orthorhombic Ru3Y2Ge5 (Ibam), r²SCAN geometry, c < a < b setting by hybrid DFT (HSE06) (remark: this method found a gap on its coarse mesh, which may be false) → ballistic conductance per unit area across the (001) plane 0.124 ×10¹⁵ S/m², ballistic conductance per unit area across the (100) plane 0.0815 ×10¹⁵ S/m², ballistic conductance per unit area across the (010) plane 0.0392 ×10¹⁵ S/m², ballistic conductance per unit area across the (110) plane 0.0706 ×10¹⁵ S/m², ballistic conductance per unit area across the (101) plane 0.118 ×10¹⁵ S/m², ballistic conductance per unit area across the (011) plane 0.113 ×10¹⁵ S/m²
added Cd atom in a-SiCN:H (H content 39 at.%), q = 0, mean over supercells by HSE06 on r2SCAN geometries (remark: not checked against measurements; the glass is a bond-switching model) → activation barrier for moving 10 Å from the ground-state site 1.01 eV
the gas-phase ligand exchange Al(CH3)2Cl + Zn(C2H5)2 → Al(C2H5)(CH3)2 + Zn(C2H5)Cl by collision-limit rate theory on PBE0-D3(BJ)//ωB97X-D3(BJ) (remark: not checked against measurements; no saddle was found, and the real rate may be far lower) → log10 of an upper limit on the rate constant (cm³ molecule⁻¹ s⁻¹) at 100 °C in the high-pressure limit -11.0, log10 of an upper limit on the rate constant (cm³ molecule⁻¹ s⁻¹) at 200 °C in the high-pressure limit -10.7, log10 of an upper limit on the rate constant (cm³ molecule⁻¹ s⁻¹) at 300 °C in the high-pressure limit -10.4, log10 of an upper limit on the rate constant (cm³ molecule⁻¹ s⁻¹) at 400 °C in the high-pressure limit -10.3
gas-phase reaction AlMe2(OiPr) + H2O → AlMe(OH)(OiPr) + CH4 by transition-state theory on ωB97M-V//PBE0-D3(BJ) (remark: not checked against measurements; the reactants first form a complex; the barrier from the reactants' complex may be much higher) → common logarithm of the pseudo-unimolecular rate constant in s⁻¹ at 200 °C with the co-reactant at 100 Pa 2.6, common logarithm of the pseudo-unimolecular rate constant in s⁻¹ at 300 °C with the co-reactant at 100 Pa 2.5, common logarithm of the pseudo-unimolecular rate constant in s⁻¹ at 400 °C with the co-reactant at 100 Pa 2.5
hcp Ru(10-10) roughened by 0.5 monolayer of its own atoms on random lattice sites and then under a thin melt-quenched RuO2 layer, layer of 42 atoms per nm², mean of 2 samples, cut with its top layer 0.78 Å above the next, 92 Å² surface cell by DFT (r2SCAN) (remark: not checked against measurements; a learned potential made the layer) → fraction of reflected electrons with conserved in-plane wavevector 0.28, share of reflected electrons that change band 0.59
amorphous InGaZnO4 of low density (4.75 g/cm³), Ga atom (bonded to 4 O; 3.29 Å from the defect) at an O vacancy holding two H (charge +2; as one H on metal and a hydroxyl; the missing O was bonded to 2 In and 1 Ga; nearest metals Ga at 1.7 Å, In at 2.0 Å, In at 2.4 Å, Ga at 3.3 Å and Zn at 3.8 Å) by HSE06 on r2SCAN geometries (remark: such values missed their lab check; a learned potential made the glass) → ⁷¹Ga quadrupole coupling constant (C_Q) 34.7 MHz
hydrogen interstitial (H_i) in a-In-Ga-Zn-O with In:Ga:Zn = 1:4:1, H in a hydroxyl, charge state q = +1, hydroxyl O attached to Ga at 1.84 Å and to Zn at 1.93 Å, next O 1.61 Å from this H by DFT (r2SCAN) (remark: a learned potential made the glass; this method's wavenumbers just missed their lab check) → harmonic O–H stretch wavenumber 3056 1/cm, d_O-H 0.993 Å, Bader charge of H 0.64 e
amorphous In-Ga-Zn-O (In:Ga:Zn = 2:2:1), In atom (bonded to 5 O; 3.17 Å from the defect) at interstitial H (charge -1; as H on metal; nearest metals In at 1.7 Å, In at 3.1 Å, In at 3.2 Å, Ga at 3.4 Å and Ga at 3.5 Å) by DFT (r2SCAN) (remark: not checked against measurements; a learned potential made the glass; usually not the lowest form at this charge; includes a lasting rearrangement of the glass; without the cell's charged background, about 0.2 eV higher per unit of positive charge; with the core hole its sign may differ) → In 1s binding energy shift in the initial-state approximation, relative to the In mean in the pristine film 0.68 eV, initial-state indium 1s core-electron binding energy minus that of the same atom without the defect 0.27 eV
reaction TaCl4(g) + e⁻ → TaCl3⁺(g) + Cl⁻(g) + e⁻ by r2SCAN-D4//ωB97X-D3(BJ) (remark: not checked against measurements) → reaction threshold energy from thermochemistry at 0 K 8.35 eV
(111)-oriented bixbyite In2O3 with a hydroxylated surface (bridging OH: 3.4 nm⁻²), band of the rock of CH3 bonded to Si (the highest in wavenumber of 3 such; 3 modes per cell) at the reacting site after the step O-H* + SiMe3(NMe2) → O-SiMe3* + HNMe2, 1.8 nm² per periodic cell by rev-vdW-DF2 (remark: such values missed their lab check in r2SCAN+rVV10; the product may have lower forms) → intensity-weighted average harmonic wavenumber 831 1/cm
hexagonal RhLa2Si3 (P6/mmm), geometry optimized at the r²SCAN level by hybrid DFT (HSE06) → ρλ along the a axis at constant λ 38.0 ×10⁻¹⁶ Ω m², (ρ₀λ)_c, constant mean free path 24.9 ×10⁻¹⁶ Ω m², ρ·λ (constant-MFP model, with ρ taken as 3/Tr σ) 32.4 ×10⁻¹⁶ Ω m²
zincblende GaAs, F incorporated on the As sublattice, in the q = +2 charge state by DFT (r2SCAN) (remark: such values missed their lab check, which had only other elements; one k-point can split like atoms by about 0.3 eV) → ΔEB(Ga 2p) relative to the perfect crystal (initial state, mean of 2 atoms 2.1 Å from the defect centre) 1.10 eV, ΔEB(Ga 2p) relative to the perfect crystal (initial state, mean of 2 atoms 3.5 Å from the defect centre) 1.09 eV, ΔEB(Ga 2p) relative to the perfect crystal (initial state, mean of 2 atoms 4.1 Å from the defect centre) 0.31 eV, Ga 2p initial-state CLS (binding-energy scale, perfect-crystal reference) of one atom at a distance of 4.6 Å from the defect centre 0.41 eV
NH2* + O* → NH* + OH* on Si-terminated RhSi(011) (MnP-type, b < a < c) by optB88-vdW//rev-vdW-DF2 (remark: not checked against measurements) → reaction energy at infinite separation of the adsorbed species 0.23 eV
H loss from COH* to give CO* and H* on the N-terminated (10-11) facet of epsilon-TaN by r2SCAN+rVV10//rev-vdW-DF2 (remark: not checked against measurements) → reaction energy at infinite separation of the adsorbed species -1.15 eV
gas-phase dissociative ionization e⁻ + GeEt → Ge⁺ + C2H5 + 2 e⁻ by ωB97M-V//ωB97X-D3(BJ) (remark: not checked against measurements) → reaction threshold energy from thermochemistry at 0 K 10.08 eV
breakdown of Ti(NH2)Cl4 already adsorbed on N/Ti-terminated TiN(100) into TiCl4* and NH2* by harmonic transition-state theory on r2SCAN+rVV10//rev-vdW-DF2 (remark: the same calculation in rev-vdW-DF2 missed its lab check on barriers) → log10 of the rate constant of the forward reaction in s⁻¹ at 200 °C 0.2, log10 of the rate constant of the forward reaction in s⁻¹ at 300 °C 2.4, log10 of the rate constant of the forward reaction in s⁻¹ at 400 °C 3.9, log10 of the reverse rate coefficient in s⁻¹ per surface site at 300 °C, for unit coverages of the reacting species 1.5
Mo(111) with adsorbed MoOI by rev-vdW-DF2 → ΔE_ZPE upon adsorption 0.03 eV, net QTAIM charge on the adsorbate -0.92 e, adsorbate-induced work function change, one adsorbate per 1.2 nm² 0.14 eV, highest harmonic vibrational frequency of the adsorbate 610 1/cm
amorphous SiO2 with a methylated surface, used as a model of SiOCH, having 2.8 Si-CH3 and 1.4 OH per square nanometer, bis(cyclopentadienyl)ruthenium adsorbed on a full inhibitor layer of butylphosphonic acid (bound by BuPO3H2 + OH* → PC4H10O3* + H2O; 0.7 per nm²), in-plane cell area 1.45 nm² by rev-vdW-DF2//r2SCAN+rVV10 (remark: not checked against measurements; one patch of a glass that a learned potential made; the slab may have a lower form) → energy of molecular adsorption, with negative values meaning bound -0.67 eV
amorphous gallium zinc oxide with an atomic Ga:Zn ratio of 1:1, Zn atom (neighbours O at 1.89, 1.99 and 2.00 Å; nearest metal Zn at 2.85 Å; 2.96 Å from the defect) at an O vacancy (charge +1; the missing O was bonded to 2 Ga and 1 Zn; nearest metals Ga at 1.7 Å, Ga at 2.9 Å, Zn at 3.0 Å, Ga at 3.0 Å and Ga at 3.7 Å) by DFT (r2SCAN) (remark: not checked against measurements; a learned potential made the glass; the isotropic part lacks core polarization; this form is never the stable one in HSE06) → A_iso(⁶⁷Zn) 3.7 MHz, ⁶⁷Zn hyperfine tensor eigenvalue closest to zero 3.4 MHz, ⁶⁷Zn hyperfine coupling Ayy (intermediate-magnitude principal value) 3.5 MHz, largest-magnitude ⁶⁷Zn A-tensor principal component 4.3 MHz
second transition state in the aqueous cleavage of the Si-O bond of SiF3-OGe(OH)3 (a cluster model of SiGe's oxide) by water, 3 further explicit waters, in pure water, associative path; at this point: H transfer by B3LYP-D4/C-PCM → length of the Si–O bond to the leaving group 1.653 Å, modulus of the imaginary frequency ωi 487 1/cm
gaseous SnMe2, name: dimethyltin by ωB97M-V without VV10//ωB97X-D3(BJ) (remark: not checked against measurements) → static isotropic electronic polarizability α_iso 11.2 Å^3
orthorhombic NiSi (Pnma), freestanding 0.77 nm thick membrane with (100) surface orientation, made, 12 atomic layers thick, terminated on each side by Si 0.87 Å above the next Ni plane before relaxation, ordered top-side N adsorption at 5.4×10¹⁴ atoms/cm² by DFT (r2SCAN) (remark: not checked against measurements; partly reconstructed from the ideal cut) → energy of adsorption per nitrogen atom from 1/2 N2, negative when bound, neglecting zero-point vibrations -0.34 eV
NiAl thermal ALD on Al/Ni-terminated NiAl(110) using sequential pulses of Ni(acac)2, AlI3 and H2, doses: 10 Pa for 2 s then 100 Pa for 10 s then 100 Pa for 10 s, with 5 s purges, acac: acetylacetonate by a mean-field microkinetic model on r2SCAN+rVV10//rev-vdW-DF2 (worse than guessing on published processes) (remark: this model missed its lab check; the model has no sink for the precursor's carbon, so any that stays limits growth; saturation is unsure, as dense layers rebuild the surface; no growth of NiAl, with solid Al2O3 favoured; that may be false, as this functional puts deposition too far uphill) → net Al atom uptake per ALD cycle at 400 °C 0.035 atoms/nm², net Ni atom uptake per ALD cycle at 400 °C 0.034 atoms/nm²
diamond cubic Si (Fd-3m), B–Fe complex (B_Si–Fe_i), global-minimum configuration found for each charge state by hybrid DFT (HSE06) (remark: a charge isn't stable at this strain) → (+1/0) transition level above the valence band maximum under -2% biaxial (001) in-plane strain, for the lowest-energy orientation -0.046 eV, (+1/0) transition level above the valence band maximum under +2% biaxial (001) in-plane strain, for the lowest-energy orientation -0.036 eV
gaseous TiCp(OMe)2, name: (cyclopentadienyl)dimethoxotitanium by ωB97M-V without VV10//ωB97X-D3(BJ) → permanent dipole moment 1.05 D
an isolated pair of neutral Sc and Ba atoms, lowest electronic state found, head-on collision, by centre-of-mass energy by scalar-relativistic ωB97M-V (remark: not checked against measurements) → closest-approach distance at 1 eV 2.484 Å, closest-approach distance at 3 eV 2.120 Å, closest-approach distance at 10 eV 1.797 Å, closest-approach distance at 30 eV 1.491 Å, closest-approach distance at 100 eV 1.156 Å, closest-approach distance at 300 eV 0.876 Å
dissociation of SiH3Br* into SiH3* and Br* on Si-terminated hexagonal MoSi2(10-11) by RPBE//rev-vdW-DF2 (remark: the saddle is mainly another motion than the bond's breaking; further bonds break past the saddle) → transition-state energy referenced to the vapor-phase reactant 0.50 eV
an isolated pair of neutral Na and Re atoms, lowest electronic state found, relative to the separate atoms by scalar-relativistic MP2 (remark: not checked against measurements; lacks spin-orbit coupling, which matters here) → pair interaction energy at an interatomic distance of 0.9 Å 147.9 eV, pair interaction energy at an interatomic distance of 1 Å 96.33 eV, pair interaction energy at an interatomic distance of 1.1 Å 63.02 eV, pair interaction energy at an interatomic distance of 1.2 Å 41.79 eV, pair interaction energy at an interatomic distance of 1.3 Å 28.26 eV, pair interaction energy at an interatomic distance of 1.4 Å 19.10 eV
gas-phase dissociative ionization e⁻ + nBuSH → CH3CH2CH2CH2S + H⁺ + 2 e⁻, parent molecule: 1-butanethiol by r2SCAN-D4//ωB97X-D3(BJ) (remark: not checked against measurements) → reaction threshold energy from thermochemistry at 0 K 17.15 eV
gas-phase reaction InCl2(NCO) → InCl2 + NCO by PBE0-D3(BJ) → In-N bond distance to the departing ligand in the reactant complex 2.006 Å, total Wiberg-Mayer bond order to the leaving ligand 0.73, reciprocal of the compliance constant of the bond that breaks 264 N/m, net Bader charge on the leaving group in the reactant -0.61 e, vertical electronic dissociation energy (unrelaxed fragments) 345 kJ mol⁻¹
amorphous In-Zn oxide (In:Zn = 1:1), Zn atom (bonded to 4 O and 1 H; to 4 O without the defect; 1.81 Å from the defect) at interstitial H (charge -1; as H on metal; nearest metals Zn at 1.7 Å, Zn at 1.8 Å, In at 2.8 Å, Zn at 2.9 Å and Zn at 3.1 Å) by HSE06 on r2SCAN geometries (remark: such values missed their lab check; a learned potential made the glass; usually not the lowest form at this charge) → zinc-67 quadrupolar coupling C_Q 22.6 MHz
(Gd, Nb) co-doped monoclinic HfO2 (P21/c) with 6.25% Gd and 6.25% Nb on the cation sites, zero stress, one Hf28Gd2Nb2O64 special quasirandom structure (SQS) by r2SCAN+rVV10 (remark: not checked against measurements) → Hill average of the bulk modulus, KH 177 GPa, G_VRH 98 GPa